formula; symmetry; theory; result
NaEu2Se3; Immm; r²SCAN+rVV10; "imaginary dielectric function ε2 (interband only) at 3 eV 1.5; imaginary dielectric function ε2 (interband only) at 5 eV 5.6"
SrMgSn; P-62m; r2SCAN meta-GGA; "imaginary dielectric function ε2 (interband only) at 3 eV 14; imaginary dielectric function ε2 (interband only) at 5 eV 4.0"
BiSn5Te4; I4/mmm; r²SCAN+rVV10; "imaginary dielectric function ε2 (interband only) at 3 eV 11; imaginary dielectric function ε2 (interband only) at 5 eV 1.9"
Ba2RhAu; P21/m; r2SCAN meta-GGA; "imaginary dielectric function ε2 (interband only) at 0.5 eV 29; imaginary dielectric function ε2 (interband only) at 0.75 eV 23; imaginary dielectric function ε2 (interband only) at 1 eV 24; imaginary dielectric function ε2 (interband only) at 1.25 eV 23; imaginary dielectric function ε2 (interband only) at 1.5 eV 22; imaginary dielectric function ε2 (interband only) at 2 eV 17"
Li2Tl; Cmcm; r2SCAN meta-GGA; "imaginary dielectric function ε2 (interband only) at 0.5 eV 29; imaginary dielectric function ε2 (interband only) at 0.75 eV 27; imaginary dielectric function ε2 (interband only) at 1 eV 22; imaginary dielectric function ε2 (interband only) at 1.25 eV 15; imaginary dielectric function ε2 (interband only) at 1.5 eV 19; imaginary dielectric function ε2 (interband only) at 2 eV 12"
BaMgSn3; I-4m2; r2SCAN meta-GGA; "imaginary dielectric function ε2 (interband only) at 3 eV 15; imaginary dielectric function ε2 (interband only) at 5 eV 4.5"
CaHfBi2; R-3m; r²SCAN+rVV10; "imaginary dielectric function ε2 (interband only) at 3 eV 12; imaginary dielectric function ε2 (interband only) at 5 eV 8.5"
RhIrZn2; Fm-3m; r2SCAN meta-GGA; "imaginary dielectric function ε2 (interband only) at 3 eV 12; imaginary dielectric function ε2 (interband only) at 5 eV 4.7"
Ta2SiH; I4/mcm; r2SCAN meta-GGA; "imaginary dielectric function ε2 (interband only) at 0.5 eV 35; imaginary dielectric function ε2 (interband only) at 0.75 eV 28; imaginary dielectric function ε2 (interband only) at 1 eV 27; imaginary dielectric function ε2 (interband only) at 1.25 eV 24; imaginary dielectric function ε2 (interband only) at 1.5 eV 22; imaginary dielectric function ε2 (interband only) at 2 eV 21"
Sc2GaAl3; Fmmm; r2SCAN meta-GGA; "imaginary dielectric function ε2 (interband only) at 3 eV 19; imaginary dielectric function ε2 (interband only) at 5 eV 9.4"
CsMo3Se3; P63/m; r²SCAN+rVV10; "imaginary dielectric function ε2 (interband only) at 3 eV 13; imaginary dielectric function ε2 (interband only) at 5 eV 9.5"
Cs7Au5H2; Immm; r2SCAN meta-GGA; "imaginary dielectric function ε2 (interband only) at 0.5 eV 13; imaginary dielectric function ε2 (interband only) at 0.75 eV 7.8; imaginary dielectric function ε2 (interband only) at 1 eV 7.1; imaginary dielectric function ε2 (interband only) at 1.25 eV 2.8; imaginary dielectric function ε2 (interband only) at 1.5 eV 1.8; imaginary dielectric function ε2 (interband only) at 2 eV 1.3"
Ir7Al; Fm-3m; r2SCAN meta-GGA; "imaginary dielectric function ε2 (interband only) at 3 eV 15; imaginary dielectric function ε2 (interband only) at 5 eV 9.8"
La10Sn4N3; I4/mmm; r2SCAN meta-GGA; "imaginary dielectric function ε2 (interband only) at 0.5 eV 42; imaginary dielectric function ε2 (interband only) at 0.75 eV 23; imaginary dielectric function ε2 (interband only) at 1 eV 14; imaginary dielectric function ε2 (interband only) at 1.25 eV 12; imaginary dielectric function ε2 (interband only) at 1.5 eV 15; imaginary dielectric function ε2 (interband only) at 2 eV 14"
Hf4PtAl; I422; r2SCAN meta-GGA; "imaginary dielectric function ε2 (interband only) at 3 eV 14; imaginary dielectric function ε2 (interband only) at 5 eV 7.3"
Ag7Au3Zn; P3m1; r2SCAN meta-GGA; "imaginary dielectric function ε2 (interband only) at 3 eV 3.1; imaginary dielectric function ε2 (interband only) at 5 eV 4.1"